Calculated properties

| Compound | Space group | System | Functional | Remark | Result |
|---|---|---|---|---|---|
| c-BN | - | antisite N on the B sublattice ($\mathrm{N_{B}}$), charge +1, spin 1/2, about C3v symmetry | DD-PBE0 on HSE06 geometries | - | net spin on all the B atoms 0.04 electrons; net spin on all the N atoms 0.96 electrons |
| O_i near the m-HfO$_{2}$(001)/a-SiO$_{2}$ interface | - | 2.1 Å into the monoclinic HfO2 from interface 1, bonded to 1 O at charge +2, bonded to 1 Hf + 2 Si at charge -2, Fermi level at the VBM of monoclinic HfO2, against O2 molecules | HISS | one site in one model; includes a wider rearrangement of the stack; the defect moves or rebonds away from this site; its depth differs with its charge; not checked against measurements | formation energy (charge +2) -3.99 eV |
| WC | P$\bar{6}$m2 | Fe diffusing by the vacancy mechanism, on W's site, paired with a vacancy of W | DFT (r2SCAN) | - | Bader charge of Fe (at the transition state) 0.87 e; magnetic moment of Fe (at the transition state) 2.32 μB; relaxation volume (at the transition state) -2.2 Å³; shortest Fe-C distance (at the transition state) 2.19 Å; shortest Fe-W distance (at the transition state) 2.82 Å |
| bare W(110) | - | band of the Mo-Cl stretch of Cl bonded to Mo and W (mixed with the Mo-Cl stretch of Cl bonded to Mo and two W; one mode per cell) at the reacting site before the step MoCl3* → MoCl2* + Cl* (earlier: MoCl5 dissociates at its bond to Cl, then the fragment gives Cl to the face), 1.1 nm² cell | r2SCAN+rVV10 | one Cl had left the Mo atom beforehand, which the equation doesn't show | mean length of the stretching bonds 2.413 Å; Cartesian force constant between the bond's two atoms (along the bond) 6.2 eV/Å²; share of the named motion in the band 49 % |
| H interstitial near the o-Hf$_{0.5}$Zr$_{0.5}$O$_{2}$(100)/a-Al$_{2}$O$_{3}$ interface | - | 0.2 Å into the orthorhombic Hf0.5Zr0.5O2 from interface 2, bonded to 1 O at charge +1, bonded to 1 Al at charge -1 | TASK | one site in one model; its depth differs with its charge; the same calculation in HSE06 missed its lab check | transition level above valence band of orthorhombic Hf0.5Zr0.5O2 (+1/-1) 3.11 eV |
| the gas-phase protolysis Al(CH3)2Cl + HBr → Al(CH3)2Br + HCl | - | - | transition-state theory with Eckart tunneling on ωB97M-V//ωB97X-D3(BJ) | this method missed its lab check on rates; overstated, as the saddle lies below the reactants | log10 of the rate constant in cm³ molecule⁻¹ s⁻¹ (100 °C, high-pressure limit) -12.8; log10 of the rate constant in cm³ molecule⁻¹ s⁻¹ (200 °C, high-pressure limit) -12.9; log10 of the rate constant in cm³ molecule⁻¹ s⁻¹ (300 °C, high-pressure limit) -12.9; log10 of the rate constant in cm³ molecule⁻¹ s⁻¹ (400 °C, high-pressure limit) -12.9 |
| interstitial Zn near the interface of amorphous Al2O3 on amorphous InGaZn4O7 | - | 4.0 Å into the amorphous Al2O3 from interface 1, bonded to 5 O at charge +2 | TASK | one site in one model; shallow levels aren't counted | stable charge across the gap of amorphous InGaZn4O7 2 e |
| amorphous oxide of Ga and Zn in the atomic ratio 5:1 | - | Ga atom (with a share of the trapped electrons; neighbours O at 1.83, 1.87 and 1.89 Å; nearest metal Ga at 2.32 Å; 4.73 Å from the defect) at an O vacancy holding one H (charge -1; as H on metal; the missing O was bonded to 3 Ga; nearest metals Ga at 1.8 Å, Ga at 1.8 Å, Ga at 2.5 Å, Ga at 3.4 Å and Ga at 3.7 Å) | HSE06 on r2SCAN geometries | such values missed their lab check; a learned potential made the glass; metals trap two of the electrons | quadrupole coupling C_Q of ⁷¹Ga -25.4 MHz; field-gradient asymmetry η 0.10 |
| a-InGaZnO$_{4}$ at a low density of 4.75 g/cm³ | - | Zn atom (neighbours O at 1.90, 1.93 and 1.97 Å; H at 1.82 Å; nearest metal Zn at 2.80 Å; 1.82 Å from the defect) at an O vacancy holding two H (charge 0; as two H on metals; the missing O was bonded to 1 In and 3 Zn; nearest metals Zn at 1.8 Å, In at 1.9 Å, Zn at 2.0 Å, Zn at 3.2 Å and Zn at 3.2 Å) | HSE06 on r2SCAN geometries | such values missed their lab check; a learned potential made the glass; includes a lasting rearrangement of the glass | quadrupole coupling C_Q of ⁶⁷Zn 24.6 MHz; field-gradient asymmetry η 0.62 |
| 2H-AlN | - | B-C pair ($\mathrm{B_{Al}}$–$\mathrm{C_{N}}$), charge +2, spin 1/2, about Cs symmetry, nucleus: N with 1 C at 1.53 Å and 3 Al at 1.88 to 2.02 Å, 1.53 Å from the atom with the most spin | PBEsol on HSE06 geometries | - | isotropic ¹⁴N hyperfine coupling a -0.99 MHz; axial ¹⁴N hyperfine coupling b (A∥ = a + 2b) 4.61 MHz; quadrupole coupling eQVzz/h of ¹⁴N 3.28 MHz; net spin on the atom (in its Voronoi cell) 0.087 electrons |
| layered hexagonal GaN co-doped with 8.33 cat% Ca and 8.33 cat% Si, held flat | - | clamped to the wurtzite phase's (0001) plane at -2% biaxial strain, one quasi-random Ga40Ca4Si4N48 cell | DFT (LDA) | not checked against measurements | energy relative to the wurtzite film 623.8 meV per formula unit |
| amorphous oxide of In and Ga in the atomic ratio 3:1 | - | In atom (bonded to 5 O and 1 H; to 6 O without the defect; 2.28 Å from the defect) at interstitial H (charge -1; as H on metal; nearest metals Ga at 1.6 Å, In at 2.3 Å, In at 3.0 Å, Ga at 3.4 Å and In at 3.5 Å) | LAK on r2SCAN geometries | such values missed their lab check, which had only other elements; a learned potential made the glass; usually not the lowest form at this charge; includes a lasting rearrangement of the glass | quadrupole coupling C_Q of ¹¹⁵In 239 MHz |
| gas-phase silylation NbH3Cp2 + SiH4 → NbH3(SiH3)Cp + CpH | - | - | PW6B95-D3(BJ) on a saddle from the learned potential OrbMol-v2 | not checked against measurements; DFT didn't confirm this saddle | transition-state electronic energy relative to the separated reactants (singlet path) 217.7 kJ/mol |
| a shorted capacitor of polar (Pca21) ZrO2 (001) between Mo(110) electrodes | - | 8 cation planes thick, bcc Mo strained to fit the film, abrupt single-domain model, polarization counted from cubic fluorite, with 1 O added for each outermost cation at its top interface | r2SCAN+rVV10 | not checked against measurements; an energy is sensitive to the k-mesh | energy difference between the polarities (polarized up minus down) -0.34 J/m² |
| wurtzite ZnO | P63mc | In on Zn's site next to a vacancy of O, net spin 0 μB at charge +3 and 1 μB at charge +2, in a metastable form at charge +3 | DFT (r2SCAN) | one charge is never the lowest (negative U); the pair isn't bound at some charges; one charge would lose its carrier to a band; such values missed their lab check | relaxation energy (charge +3, from the geometry of charge +2) 0.64 eV; Huang Rhys factor (charge +3, from the geometry of charge +2) 51; effective phonon energy (charge +3, along the +3/+2 configuration coordinate) 9 meV; relaxation energy (charge +2, from the geometry of charge +3) 1.11 eV; Huang Rhys factor (charge +2, from the geometry of charge +3) 68; effective phonon energy (charge +2, along the +3/+2 configuration coordinate) 14 meV |
| α-cristobalite SiO$_{2}$(101) terminated by 4.9 non-geminal single silanol groups per nm² | - | reaction O-Mn(C5H5)* + H2S → O-Mn(SH)* + CpH (co-reactant's ligand exchange; following O-H* + MnCp2 → O-Mn(C5H5)* + CpH; the grafted Mn is bonded to one O and one OH of the surface), 1.63 nm² cell | transition-state theory on rev-vdW-DF2//r2SCAN+rVV10 | r2SCAN+rVV10 missed its lab check on barriers; the reference surface isn't in its lowest form; the reference surface relaxed to a lower form | log10 of the rate constant of crossing the barrier in s⁻¹ (from the adsorbed state, 300 °C) 9.8; log10 of the rate constant of crossing the barrier in s⁻¹ (from the adsorbed state, 400 °C) 10.2 |
| reaction Ti(CH3)2(Cp)* → Ti(CH3)2* + (Cp)* on N/Ti-terminated TiN(100) | - | - | RPBE//rev-vdW-DF2 | the saddle has no imaginary mode on a rigid slab | activation barrier from the adsorbed reactant 1.82 eV |
| a shorted capacitor of polar (Pca21) Hf0.5Zr0.5O2 (001) between Ti-ended TiN(111) electrodes | - | 8 cation planes thick, ordered alloy, rock-salt TiN strained to fit the film, abrupt single-domain model, polarization counted from cubic fluorite, with 1/2 O removed and 1/2 F added for each outermost cation at its top interface, polarized away from the top interface | r2SCAN+rVV10 | the same calculation in HSE06 missed its lab check; the film became distorted at an interface | electron barrier (interface that the polarization points away from) 0.93 eV; electron barrier (interface that the polarization points toward) 0.41 eV; hole barrier (interface that the polarization points away from) 3.65 eV; hole barrier (interface that the polarization points toward) 4.17 eV |
| (OH + H)/GaN(10$\bar{1}$0) at full coverage (one OH atop each surface Ga, one H atop each surface N) | - | band of the symmetric Ga-N stretch of NH bonded to three Ga (7 modes per cell), 1.0 nm² cell | rev-vdW-DF2 | less sure, as it couples to atoms that were held | harmonic wavenumber (intensity-weighted mean) 491 cm-1 |
| hydroxylated α-Al2O3(0001), with 15.3 bridging OH per nm² | - | O atom (bonded to C and Ti; accepting an H bond from O; one of 4 alike) of intact adsorbed Ti(OEt)4, coverage 0.73 per nm² | PBEsol ΔSCF on r2SCAN+rVV10 geometries | its lab check passed, but had no case like this | core-level O 1s binding energy (from the vacuum level of the adsorbate-free surface, calibrated to one measured line) 535.99 eV; core-level O 1s binding-energy shift (relative to the substrate's own line) 1.65 eV |
| the third intermediate in the aqueous cleavage of the Si-N bond of SiF3-NHBH2 (a cluster model of SiBN) by acid hydrolysis with H3O⁺ | - | 3 further explicit waters, etchant at 1 mol/L, associative path; at this point: adduct | ωB97M-V/SMD//B3LYP-D4 | - | Si-N Wiberg bond order (bond to the leaving group) 0.45; intrinsic atomic orbital charge on the central Si 1.99 e; intrinsic atomic orbital charge on the leaving N -0.83 e |
| elementary step *SiClI$_{3}$ → *SiClI$_{2}$ + *I on tetragonal-phase MoSi$_{2}$(110) with mixed Mo/Si termination | - | - | rev-vdW-DF2 | this method missed its lab check; the barrier may be too low, as DFT didn't follow the whole path | activation barrier from the adsorbed reactant 0.31 eV; energy of the transition state relative to the gas-phase reactant -2.84 eV |
| unpassivated clean InN(10$\bar{1}$0) surface | - | reaction NH3(g) → NH2* + H* (dissociative adsorption; NH2 goes to the In atom and H to the N atom) at two top atoms that face each other across a trough (bare In and bare N), 1.61 nm² cell | r2SCAN+rVV10 | - | N-In distance at the transition state (a bond that the reaction forms) 2.20 Å; H-N distance at the transition state (a bond that the reaction forms) 1.32 Å; N-H distance at the transition state (a bond that the reaction breaks) 1.29 Å; lower bound on the transition state's imaginary frequency 1101 cm-1 |
| a free-standing (001) film of 6 cation layers cut from polar orthorhombic (Pca21) Hf0.5Zr0.5O2 | - | polar axis c, Hf and Zr in alternate planes, 1×2 cell, with 2 × (OH⁻ added on the positive face and H⁺ added on the negative face), doped with 2 Sc for Hf and 1 O vacancy per 53 Å² cell, dopants in the outermost cation layer at the polarization's positive face | r2SCAN+rVV10 | not checked against measurements; includes a lasting rearrangement of the host; sensitive to the arrangement of H; the k-mesh can miss a band edge | ionisation energy (polarization's positive face) 6.95 eV; ionisation energy (polarization's negative face) 5.64 eV; electron affinity (polarization's positive face) 2.98 eV; electron affinity (polarization's negative face) 1.68 eV; calculated band gap (counting any surface states) 3.96 eV |